MgO in Fm-3m, in shear on (110) along [001], other stresses relaxed by r²SCAN (remark: not checked against measurements; approximate; only a few wavevectors were tested) -> ideal strength (true stress, limited by elastic instability) 44.2 GPa, engineering shear strain at the onset of instability 31.0 %
0.5 ML O(3-fold hollow)/Mo(110)-(2×1), surface O atom (bonded to 3 Mo, and to Ru of the adsorbate; 0.1 Å above the adsorbate-free surface's top heavy atom) beside reacted (benzene)(1,3-cyclohexadiene)ruthenium (split into C6H8Ru (on Mo and O) and C6H6 (with no bond to the surface)), areal coverage of 0.89 per square nanometer by PBEsol ΔSCF on r²SCAN+rVV10 geometries (remark: its lab check passed, but had no case like this; other products may be lower) -> BE(O 1s) relative to the Fermi edge with single-line experimental calibration 530.92 eV
monoclinic HfO2 in P21/c, vacancy of Hf, charge -3, spin 1/2, about C1 symmetry, nucleus: O with 2 Hf at 2.05 to 2.09 Å and 1 O at 2.20 Å, with the most spin by HSE06 (remark: this charge is never the stable one) -> p-orbital spin population in the atom's PAW sphere 0.651 electrons
4H-silicon carbide in P63mc, No. 186, H_i–P_Si pair, 4H polytype, charge +1, spin 1/2, on the hexagonal site of Si, about C3v symmetry, nucleus: Si with 4 C at 1.87 to 1.92 Å, 3.15 Å from the atom with the most spin, mean of 6 alike by PBEsol on HSE06 geometries (remark: this charge is never the stable one; the isotropic part lacks core polarization) -> isotropic HFCC of ²⁹Si -7.30 MHz, ²⁹Si anisotropic hyperfine parameter b (with A∥ = a + 2b) -1.40 MHz
octafluorocyclobutane adsorbed on a free monolayer of MoS2, with one top S in 16 missing, molecular adsorption, coverage 0.72 nm⁻² by r²SCAN+rVV10 -> net Bader charge of the adsorbate -0.04 e, vacuum-level change caused by the adsorbate -0.05 eV
gallium nitride, point defect Rh_Ga, +2 charge state, excluding phonon scattering by free carriers, isotropic average by PBEsol (partly with r²SCAN force constants) + T-matrix and Boltzmann transport (remark: the same calculation in r2SCAN missed its lab check on dopants that give free carriers; the defect's scattering is probably a little low; from a small supercell, whose images affect the defect strongly) -> defect concentration giving Δκ_L/κ_L,0 = −10% at room temperature 7.6e+18 cm^-3, defect concentration giving Δκ_L/κ_L,0 = −50% at room temperature 1.3e+20 cm^-3
diffusion of the Al vacancy along the Σ5 (310)[001] symmetric tilt grain boundary in CsCl-type NiAl by PBEsol (remark: not checked against measurements) -> ΔE_seg (reference: same defect in bulk NiAl, negative = segregation favored) -0.80 eV
corundum (alumina), point defect As_Al, charge +1, spin 1/2, about C3 symmetry, nucleus: Al with 6 O at 1.85 to 1.97 Å, 3.54 Å from the atom with the most spin, mean of 3 alike by r²SCAN on HSE06 geometries (remark: this charge is never the stable one; the sign means little, as η is near 1) -> ²⁷Al C_Q 1.90 MHz
Si2N2O in Cmc21, Zn on Si's site, charge +1, spin 3/2, about C1 symmetry, nucleus: N with 2 Si at 1.74 to 1.75 Å and 1 Zn at 1.97 Å, with the most spin, mean of 2 alike by DD-PBE0 on HSE06 geometries (remark: not fully relaxed) -> a_iso(¹⁴N) 10.9 MHz, dipolar hyperfine coupling T of ¹⁴N (A∥ = A_iso + 2T) 12.9 MHz, ¹⁴N NQCC 5.05 MHz, spin density integrated over the atom's Voronoi cell 0.854 electrons
Al adatom on Al-terminated L10 TiAl(100), lowest-energy termination, no surface reconstruction by PBEsol (remark: the same calculation in r2SCAN missed its lab check on pure metals' adatoms) -> E_m (∥ [010]) 0.08 eV, Q_∥ (E_f + E_m) for diffusion parallel to [010], stoichiometric crystal at 300 °C 0.98 eV, diffusion barrier E_m perpendicular to [010] 0.23 eV, effective diffusion barrier across [010], formation energy plus migration barrier, stoichiometric crystal at 300 °C 1.13 eV
InGaZnO4 (amorphous, low density, 5.53 g/cm³), Zn atom (bonded to 3 O; to 4 O without the defect; 1.92 Å from the defect) at an O vacancy (charge 0; the missing O was bonded to 2 Ga and 2 Zn; nearest metals Ga at 1.2 Å, Zn at 1.8 Å, Zn at 1.9 Å, Ga at 2.6 Å and Ga at 2.9 Å) by LAK on r²SCAN geometries (remark: such values missed their lab check; a learned potential made the glass) -> ⁶⁷Zn C_Q -12.1 MHz
carbon in Fd-3m, No. 227, [111] tensile test at a constant confining pressure of 4 GPa, other stresses relaxed, stress and strain measured from the hydrostatically compressed state by r²SCAN -> lateral strain in the [1-10] direction at 1% elongation 0.0 %, lateral strain in the [1-10] direction at 2.5% elongation -0.1 %, lateral strain in the [1-10] direction at 5% elongation -0.2 %, lateral strain in the [1-10] direction at 7.5% elongation -0.3 %, lateral strain in the [1-10] direction at 10% elongation -0.4 %, lateral strain in the [1-10] direction at 12.5% elongation -0.5 %
[Cu(CO3)(H2O)2]⁻(aq), T-shaped, singlet, ligand bound by 1 O; ligand, in any protonation state: carbonate by B3LYP-D4/C-PCM with no outer waters -> length of the O–H bond to the most positive H atom 0.972 Å, vibrational zero-point energy 167.6 kJ/mol, copper coordination number (CN) 3
HCHO adsorbed on Al-terminated RuAl(100) by optB88-vdW//rev-vdW-DF2 (remark: the same calculation in rev-vdW-DF2 missed its lab check) -> adsorbate binding energy (negative = attractive) -2.01 eV, formation energy relative to CH4(g), H2O(g) and H2(g) 0.26 eV
amorphous Ga-Zn oxide (Ga:Zn = 5:1), H atom (neighbours Zn at 1.86 Å (which has 4 O), Ga at 1.94 Å (4 O), Ga at 2.19 Å (4 O); nearest O at 2.13 and 2.16 Å) with the most spin in its sphere at interstitial H (charge 0; as H on metal; nearest metals Zn at 1.9 Å, Ga at 1.9 Å, Ga at 2.2 Å, Ga at 2.9 Å and Zn at 2.9 Å) by r²SCAN (remark: a learned potential made the glass; this form is never the stable one in HSE06) -> s-projected atomic spin population (PAW sphere) 0.273 electrons
the aqueous oxidation of the Si-C bond of Si(OSiH3)3-CH3 (a cluster model of a low-k organosilicate) by H2SO5, 3 further explicit waters, etchant at 1 mol/L, its parts already together, an alternative to the lowest path found, one-step oxidation by ωB97M-V/C-PCM//B3LYP-D4 (remark: this method missed its lab check; probably too high, as this functional overestimates saddles with a long O-O bond) -> activation free energy at 25 °C (largest rise from the reactants or any earlier minimum) 197.2 kJ/mol
polar orthorhombic (Pca21) ZrO2 with Sr on 6.25% of the cation sites and compensating vacancies on 3.12% of the O sites, with the dopants filling adjacent cation planes in turn, normal to the polar phase's b axis, zero external stress, Zr30Sr2O62 periodic cell, one domain, index 1 for the long axis and 3 for the polar axis, pointing along P relative to fluorite by r²SCAN (remark: not checked against measurements) -> stiffness coefficient C44 80 GPa, stiffness coefficient C55 63 GPa, stiffness coefficient C66 95 GPa
the reaction C2H5* → CH3* + CH2* on Si-terminated C54-TiSi2(111) by optB88-vdW//rev-vdW-DF2 (remark: not checked against measurements) -> ΔE_r (each adsorbed species calculated separately) 0.32 eV
interstitial hydrogen in amorphous indium gallium oxide (In:Ga = 2:1), Δμ = 0 relative to ½H2, E_F = CBM, sample 2 with 180 atoms by DD-PBE0 (remark: a learned potential made the glass; the activation energy is too high, to judge by measurements) -> ΔE_f(min) + ΔE_m(long-range) for charge state +1 0.45 eV
gaseous Zr(NH2)(NMe2), name: amido(dimethylamido)zirconium by binary-encounter-Bethe (BEB) theory on Hartree-Fock orbitals with an ωB97M-V threshold (remark: not checked against measurements; its ionization threshold is unsure; Hartree-Fock's electronic state may differ from DFT's; a ground state's spin is unsure; spin-contaminated) -> Maxwell-averaged electron ionisation rate coefficient ⟨σv⟩ at T_e = 2 eV 2.4e-15 m³/s, Maxwell-averaged electron ionisation rate coefficient ⟨σv⟩ at T_e = 3 eV 9.7e-15 m³/s, Maxwell-averaged electron ionisation rate coefficient ⟨σv⟩ at T_e = 5 eV 3.8e-14 m³/s, Maxwell-averaged electron ionisation rate coefficient ⟨σv⟩ at T_e = 10 eV 1.4e-13 m³/s
α-quartz SiO2 in P3221, Mg on Si's site next to N on O's site, charge 0, spin 1/2, about C1 symmetry, nucleus: O with 2 Si at 1.62 to 1.64 Å, 2.71 Å from the atom with the most spin by DD-PBE0 on HSE06 geometries -> ¹⁷O hyperfine coupling (A_xx + A_yy + A_zz)/3 -3.64 MHz, axial component of the ¹⁷O hyperfine tensor, (A∥ − A_iso)/2 -1.19 MHz, e²qQ/h for ¹⁷O -6.01 MHz, spin density integrated over the atom's Voronoi cell 0.005 electrons
PhSH adsorbed on hydroxylated monoclinic ZrO2(-111), with 4.5 bridging OH per nm², molecular adsorption, coverage 0.75 nm⁻² by ωB97M-V//r²SCAN+rVV10 (remark: not checked against measurements; at best metastable, as a reacted form is lower in r2SCAN+rVV10) -> electronic adsorption energy ΔE_ads, exothermic negative -1.19 eV
gaseous Hf(OSiH2OSiH2(cyclo[CHCHCHCHCH]))(CH3)2Cp by ωB97X-D3(BJ) -> electric dipole moment 1.31 D
Rh(acac)(cod) adsorbed on Rh(111) precovered with 3.8 NH per nm², 1.57 nm² cell, acac: acetylacetonate, cod: 1,5-cyclooctadiene by rev-vdW-DF2 -> length of the longest Rh-C bond within the adsorbed species 2.14 Å
petříčekite (copper diselenide), r2SCAN-relaxed structure, c < a < b by r²SCAN + Boltzmann transport with a constant mean free path (remark: this method missed its lab check) -> weak-field ordinary Hall coefficient at 295 K with the magnetic field along the a axis 1.18 ×10⁻¹⁰ m³/C, ordinary Hall coefficient for B ∥ b and ω_cτ ≪ 1 at 295 K (R_H < 0 for electrons) 1.81 ×10⁻¹⁰ m³/C, ordinary Hall coefficient R_0 in the low-field limit (T = 295 K, H ∥ c, negative for electrons) 3.35 ×10⁻¹⁰ m³/C, ordinary R_H at 295 K (low-field limit, directional average, negative if electron-like) 2.12 ×10⁻¹⁰ m³/C
bixbyite indium oxide in Ia-3, No. 206, point defect V_In, In site surrounded by 6 O atoms averaging 2.18 Å away, m_tot(q = -2) = 1 μB, m_tot(q = -3) = 0 μB, q = -2 not in its ground-state configuration by HISS (remark: one charge is never the lowest (negative U); such values missed their lab check) -> vertical absorption energy for exciting an electron from the defect at charge -3 to the conduction band 2.52 eV
silicon, C_i–Al_Si pair, charge 0, C2v symmetry, atom: the defect's C, with 2 Si and 1 Al as neighbours by r²SCAN -> Einstein frequency along the stiffest axis (all other atoms fixed) 872 1/cm, single-atom vibrational frequency along the axis of intermediate stiffness with all other atoms frozen 657 1/cm, Einstein wavenumber along the softest principal axis (all other atoms fixed) 268 1/cm
dimolybdenum nitride in I41/amd, No. 141, Cl randomly substituted for N, 36% of N sites, equivalent to 12.0 per 100 total lattice sites by PBEsol (remark: the perfect host distorts too; even the perfect host changes shape in PBEsol, so it may not keep this structure; the lattice partly rebuilt itself on relaxing; a cell changed shape, which a film might not allow; not fully relaxed) -> ρ_calc 8.83 g/cm³, ΔV/V_0 vs. the defect-free crystal with equal site count (uncertainty ≥ 0.5 percentage points) 12.6 %
CuAl2 in I4/mcm, H trapped at a vacancy of Al, H next to 2 Al by r²SCAN -> H LVM energy (lowest of 3 modes, fixed host) 67 meV, second-lowest of the three local vibrational mode energies of H (host atoms fixed) 106 meV, highest vibrational mode energy ħω of H (host atoms fixed) 199 meV
electron-induced ion-pair dissociation of gaseous TaCl5(AsH3) into AsH3⁺ and TaCl5⁻ by r²SCAN-D4//ωB97X-D3(BJ) (remark: not checked against measurements) -> thermodynamic energy threshold E_thr at 0 K 7.79 eV
defective α-AlF3(01-12) surface with one AlF3 added as an ad-unit, ligand transfer F* + Si(CH3)4 → CH3* + SiF(CH3)3, which hands CH3 to the added Al atom (originally bonded to 5 F), in-plane supercell area: 1.92 nm2 by rev-vdW-DF2//r²SCAN+rVV10 (remark: not checked against measurements; the product has a lower form) -> energy change of reaction, separated reactants to products after desorption 0.42 eV, ΔE_des of the gaseous product 1.38 eV
crystalline germanium (Fd-3m) with 8.1×10²⁰ cm⁻³ of antimony impurities occupying 1.85% of the lattice sites, periodic neutral impurities, r2SCAN lattice of the undoped host, spin-orbit coupling neglected, conduction band minimum taken at the L point by LAK on r²SCAN geometries (remark: the same calculation in HSE06 missed its lab check; the sampled k-points may miss some valleys) -> blue shift of the absorption edge of the undoped host at the same electron concentration in jellium 0.386 eV, optical mass of the pristine host at the same free-electron density with compensating jellium 0.188 m₀, intraband plasma frequency of the pure host at equal electron doping with a homogeneous neutralizing background 2.44 eV